Calculated properties

Within PBE, rutile stannic oxide (biaxial ε$_∥$ = +0.75%, (001) plane) is found to have a CBM effective mass of 0.16 mₑ. When unstrained SnO2 (P42/mnm) is measured, the electron mass is 0.3 m_e (density-of-states).
Within PBEsol, BGaP$_2$ in P$\bar{4}$m2 (remark: doubtful: the gap is so narrow that the bands may be inverted) is found to have a CBM effective mass of 0.25 mₑ.
the scandium gallium nitride Sc$_2$GaN$_3$ in Immm was studied in r2SCAN, where its CBM effective mass equals 0.41 mₑ.
Within PBE, GaAl2PAs2 in I-4m2 is found to have a CBM effective mass of 0.12 mₑ.
Within PBEsol, rocksalt strontia (+2.25% (001) biaxial strain, out-of-plane dimension fixed) is found to have a CBM effective mass of 0.52 mₑ. When unstrained SrO (Fm-3m) is measured, the electron mass is 0.77 m_e (polaron, Hall mobility).
1T-tin(IV) sulfide was studied in LDA, where its CBM effective mass equals 0.35 mₑ.
Within PBE, Y$_2$AsPO$_8$ in I$\bar{4}$m2 is found to have a CBM effective mass of 0.66 mₑ.
rocksalt calcium sulphide in Fm$\bar{3}$m was studied in rSCAN, where its CBM effective mass equals 0.42 mₑ.